oxygen interstitial (O_i) in low-density amorphous InGaZnO4, density 4.75 g/cc (at a site where it rests at charge 0 as a peroxide ion, with O bonded to Ga at 1.94 Å, Zn at 2.21 Å, and O bonded to Ga at 2.05 Å, In at 2.21 Å) was studied in HSE06 (relaxed in HSE06) (remark: a learned potential made the glass; not checked against measurements, and a related check on crystals missed; the RPA puts such levels lower in energy; one site in one model; includes a lasting rearrangement of the glass), where its transition level (0/2−) below Ec equals 1.34 eV.
a polar tetragonal (P4mm) BaTiO3(001) slab between the (001) faces of two short-circuited rhodium electrodes (17 cation planes thick, ending in TiO2, fcc Rh strained to fit the film, abrupt single-domain model) was studied in r2SCAN+rVV10 (remark: not checked against measurements; carriers spilled into the film in r2SCAN+rVV10, so barriers and fields reflect a pinned band edge, not the interface), where its zero-field P⊥ of the film-center structure equals 26.0 μC cm⁻² and its D-field in the middle of the film equals 25.0 μC cm⁻².
Within ωB97M-V//ωB97X-D3(BJ), the gas-phase ion-pair formation e⁻ + YMe3 → YMe2⁺ + CH3⁻ + e⁻ (remark: not checked against measurements) is found to have a 0 K thermochemical limit for the reaction of 8.51 eV.
Within PBE0-D3(BJ)//ωB97X-D3(BJ), the gas-phase dissociative electron attachment e⁻ + SiPhCl2 → SiCl2 + Ph⁻ (remark: not checked against measurements) is found to have a 0 K thermochemical limit for the reaction of 1.67 eV.
As measured, LaGe2 (I41/amd) has a = 4.321, c = 14.209 Å (α-ThSi2 type). Within r²SCAN, alpha-ThSi2-type LaGe2 (I41/amd) is found to have a lattice constant a of 4.336 Å and a c of 15.404 Å.
Within r²SCAN, a Zn atom (bonded to 4 O; 3.21 Å from the defect) at interstitial H (charge -1; as H on metal; nearest metals In at 1.7 Å, Ga at 2.5 Å, Ga at 2.6 Å, Zn at 3.2 Å and Ga at 3.3 Å) in amorphous In-Ga-Zn oxide (In:Ga:Zn = 2:2:1) (remark: not checked against measurements; a learned potential made the glass; usually not the lowest form at this charge; includes a lasting rearrangement of the glass; without the cell's charged background, about 0.2 eV higher per unit of positive charge; with the core hole its sign may differ) is found to have an initial-state chemical shift of the Zn 1s binding energy from its mean in the defect-free film of 0.16 eV and a Zn 1s BE shift (initial state only, same atom, defective minus pristine) of 0.01 eV.
Within RPBE//rev-vdW-DF2, the reaction CH3C(N)NC(CH2)CHO* → CH3C(N)NC(CH2)CO* + H* on Cu(111) is found to have an activation energy (Ea) relative to the adsorbed reactant state of 1.05 eV.
HF2⁻-induced rupture of the Si–C bond of Si(CH2SiH3)F2-CH2SiH3 (a molecular model of SiC or SiCO) in aqueous media (microsolvated by 3 extra waters, 1 mol/L etchant, associative route) was studied in ωB97M-V/C-PCM//B3LYP-D4 (remark: this method missed its lab check; the change with temperature is unreliable), where its decadic logarithm of the Eyring–Polanyi rate per bond in s⁻¹ at 80 °C with etchant at 1 mol dm⁻³ equals -10.5.
gaseous POBr⁺ (doublet, cation of: bromooxophosphorus) was studied in ωB97X-D3(BJ), where its harmonic wavenumber of normal mode 1 of 3 in order of increasing frequency equals 235 cm-1, its harmonic wavenumber of normal mode 2 of 3 in order of increasing frequency equals 425 cm-1 and its harmonic wavenumber of normal mode 3 of 3 in order of increasing frequency equals 1322 cm-1.
The etch step *PH + HI(g) → I (on 1 P) + *PH-H (HI splitting its H-I bond) on InP(100)-(2×2), ending in P dimers with one H each (A = 1.39 nm² per surface cell) was studied in transition-state theory on rev-vdW-DF2//r2SCAN+rVV10 (remark: not checked against measurements; a lower path may exist), where its lg(r/s⁻¹) per free surface site at 25 °C, starting from the gas at a pressure of 1 Torr equals -5.9, its lg(r/s⁻¹) per free surface site at 250 °C, starting from the gas at a pressure of 1 Torr equals -2.3, its lg(r/s⁻¹) per free surface site at 600 °C, starting from the gas at a pressure of 1 Torr equals -0.2, its log10 of the rate constant (s⁻¹) from the adsorbed state at 25 °C equals -0.7, its log10 of the rate constant (s⁻¹) from the adsorbed state at 250 °C equals 5.1 and its log10 of the rate constant (s⁻¹) from the adsorbed state at 600 °C equals 8.2.
gaseous Au(CO)⁻ (singlet, anion of: carbonylgold) was studied in ωB97X-D3(BJ), where its Hirshfeld partial charge on gold equals -0.79 e and its carbonyl ligand Hirshfeld charge q(CO) equals -0.21 e.
Within HSE06-D3//r2SCAN+rVV10, W(NtBu)2(NMe2)2 adsorbed on Si(100)-(2×1), with one Cl on each dimer atom (non-dissociative adsorption, θ = 0.42 nm⁻²) (remark: not checked against measurements; the gap nearly closes, so it's sensitive to the cell and method) is found to have an adsorption energy (negative if bound) of -0.67 eV.
The band of the rock of CH3 bonded to Si (mixed with the bend of NH bonded to two Si; the 3rd highest in wavenumber of 3 such; 2 modes per cell) at the reacting site after the step N-H* + SiMe3Cl → N-SiMe3* + HCl on β-Si3N4(0001) functionalized with NH2 at 6.0/nm² and NH at 6.0/nm² (A_cell = 1.5 nm²) was studied in r2SCAN+rVV10 (remark: the product may have lower forms; less sure, as it couples to atoms that were held), where its contribution of the assigned motion to the band equals 55 %.
An In atom (bonded to 6 O; 3.95 Å from the defect) at an O vacancy holding one H (charge +1; as H on metal; the missing O was bonded to 3 Ga; nearest metals Ga at 1.8 Å, Ga at 2.2 Å, Ga at 2.3 Å, Ga at 2.8 Å and Ga at 3.4 Å) in amorphous In-Ga-O with In:Ga = 1:5 was studied in r²SCAN (remark: not checked against measurements; a learned potential made the glass; without the cell's charged background, about 0.2 eV higher per unit of positive charge; with the core hole its sign may differ), where its initial-state chemical shift of the In 1s binding energy from its mean in the defect-free film equals -0.42 eV and its In 1s BE shift (initial state only, same atom, defective minus pristine) equals 0.16 eV.
the gas-phase reaction GaH2(nPr) → GaH3 + propene was studied in transition-state theory on CCSD(T)//PBE0-D3(BJ) (remark: not checked against measurements), where its log10 of the high-pressure-limit rate constant in s⁻¹ at 200 °C equals -1.4, its log10 of the high-pressure-limit rate constant in s⁻¹ at 300 °C equals 1.1 and its log10 of the high-pressure-limit rate constant in s⁻¹ at 400 °C equals 2.8.
Within r2SCAN+rVV10, Sc-doped wurtzite Zn0.67Mg0.33O with Sc on 4.17% of cation sites and charge-compensating vacancies on 2.08% of cation sites (zero external stress, random alloy modelled by one Zn29Mg16Sc2O48 SQS, no domain walls) (remark: not checked against measurements) is found to have an elastic stiffness constant C11 of 198 GPa, an elastic stiffness constant C12 of 122 GPa, an elastic stiffness constant C13 of 104 GPa, an elastic stiffness constant C33 of 156 GPa and an elastic stiffness constant C44 of 44 GPa.